Computed values

With DD-PBE0 on HSE06 geometries, we obtain for a Fe substitutional on Hf (Fe_Hf) in monoclinic hafnium(IV) oxide (charge -1, spin 5/2, about C1 symmetry, nucleus: O with 3 Hf at 2.11 to 2.19 Å and 1 Fe at 2.30 Å, 2.3 Å from the atom with the most spin) an isotropic ¹⁷O hyperfine constant A_iso of -6.77 MHz, an electron–nuclear dipolar coupling constant T for ¹⁷O (A∥ = A_iso + 2T) of -1.90 MHz, a ¹⁷O quadrupole coupling constant of -1.09 MHz and a site spin magnetisation (Voronoi-cell integration) of 0.047 electrons.